| Compound | Case | Theory | Remark | Adsorption energy E_ads (negative = exothermic) [eV] |
|---|---|---|---|---|
| Hf(OEt)4 adsorbed on amorphous SiO2 with 4.1 Si-CH3 per nm² | coverage 0.34 per nm², intact | ωB97M-V//r2SCAN+rVV10 | not checked against measurements; one small patch, and a learned potential made the glass; counts from the monomer, though the vapour can be largely dimers | -1.05 |